Computed values

RhMnP (space group #189); DFT (r2SCAN); mean Bader charge (Mn): 0.99 e; mean Bader charge (Rh): -0.37 e; mean Bader charge (P): -0.61 e
Sc6C2AsSe3 (space group #12); DFT (r2SCAN); mean Bader charge (Sc): 1.71 e; mean Bader charge (C): -2.24 e; mean Bader charge (As): -1.70 e; mean Bader charge (Se): -1.36 e
Nb4C2SbAs (space group #187); DFT (r2SCAN); mean Bader charge (Nb): 1.42 e; mean Bader charge (C): -1.87 e; mean Bader charge (Sb): -0.80 e; mean Bader charge (As): -1.14 e
Mo2GdCsO8 (space group #13); DFT (r2SCAN); mean Bader charge (Cs): 0.92 e; mean Bader charge (Gd): 2.27 e; mean Bader charge (Mo): 2.74 e; mean Bader charge (O): -1.08 e
PuBa2Cs3O6 (space group #12); r²SCAN+U; mean Bader charge (Cs): 0.80 e; mean Bader charge (Ba): 1.52 e; mean Bader charge (Pu): 2.52 e; mean Bader charge (O): -1.33 e
SnBi6O12 (space group #148); DFT (r2SCAN); mean Bader charge (Bi): 2.03 e; mean Bader charge (Sn): 2.57 e; mean Bader charge (O): -1.23 e
PtPd2Ni (space group #12); DFT (r2SCAN); mean Bader charge (Ni): 0.43 e; mean Bader charge (Pd): -0.05 e; mean Bader charge (Pt): -0.34 e
Al2Pb3F12 (space group #14); DFT (r2SCAN); mean Bader charge (Pb): 1.65 e; mean Bader charge (Al): 2.64 e; mean Bader charge (F): -0.85 e
Y4SiSe2S (space group #10); DFT (r2SCAN); mean Bader charge (Y): 1.74 e; mean Bader charge (Si): -2.22 e; mean Bader charge (Se): -1.53 e; mean Bader charge (S): -1.67 e
NpMg2Rb3Se6 (space group #12); r²SCAN+rVV10; mean Bader charge (Rb): 0.78 e; mean Bader charge (Mg): 1.69 e; mean Bader charge (Np): 1.92 e; mean Bader charge (Se): -1.27 e
Cu4Ni3Hf2 (space group #12); DFT (r2SCAN); mean Bader charge (Hf): 1.62 e; mean Bader charge (Ni): -0.53 e; mean Bader charge (Cu): -0.41 e
C15H11NO2 (space group P21); r²SCAN+rVV10; mean Bader charge (C): 0.19 e; mean Bader charge (H): 0.07 e; mean Bader charge (O): -1.19 e; mean Bader charge (N): -1.31 e
Ti4Ta2In (space group C2/m); DFT (r2SCAN); mean Bader charge (Ti): 0.69 e; mean Bader charge (Ta): -0.77 e; mean Bader charge (In): -1.21 e
Co(H2PO2)Cl·H2O (space group #61); r²SCAN+U+rVV10; mean Bader charge (Co): 1.42 e; mean Bader charge (H): 0.04 e; mean Bader charge (P): 3.41 e; mean Bader charge (O): -1.43 e; mean Bader charge (Cl): -0.71 e
SnSr2BaN (space group #123); r²SCAN+rVV10; mean Bader charge (Ba): 1.15 e; mean Bader charge (Sr): 1.35 e; mean Bader charge (Sn): -2.06 e; mean Bader charge (N): -1.80 e
Sn3NiV12 (space group #47); DFT (r2SCAN); mean Bader charge (V): 0.43 e; mean Bader charge (Ni): -1.32 e; mean Bader charge (Sn): -1.26 e
ScCu3Te4 (space group #215); r²SCAN+rVV10; mean Bader charge (Cu): 0.09 e; mean Bader charge (Sc): 1.59 e; mean Bader charge (Te): -0.47 e
IrRh2La (space group #166); DFT (r2SCAN); mean Bader charge (La): 1.50 e; mean Bader charge (Rh): -0.44 e; mean Bader charge (Ir): -0.62 e
CrB-type YSi (space group Cmcm); DFT (r2SCAN); mean Bader charge (Y): 1.51 e; mean Bader charge (Si): -1.51 e
C26H32Cl2N4NiO2 (space group #2); r²SCAN+rVV10; mean Bader charge (N): -1.19 e; mean Bader charge (H): 0.21 e; mean Bader charge (Ni): 1.23 e; mean Bader charge (C): 0.03 e; mean Bader charge (O): -1.25 e; mean Bader charge (Cl): -0.73 e
Zr2NiAs (space group Amm2); DFT (r2SCAN); mean Bader charge (Zr): 1.42 e; mean Bader charge (Ni): -1.24 e; mean Bader charge (As): -1.59 e
C15H13ClN4O2 (space group #2); r²SCAN+rVV10; mean Bader charge (C): 0.35 e; mean Bader charge (H): 0.20 e; mean Bader charge (O): -1.22 e; mean Bader charge (N): -1.32 e; mean Bader charge (Cl): -0.24 e
Fe3Ta2S8 (space group Pbam); DFT (r2SCAN); mean Bader charge (Fe): 0.83 e; mean Bader charge (Ta): 1.91 e; mean Bader charge (S): -0.79 e
SnInMgY (space group #47); DFT (r2SCAN); mean Bader charge (Y): 1.41 e; mean Bader charge (Mg): 1.34 e; mean Bader charge (In): -1.20 e; mean Bader charge (Sn): -1.56 e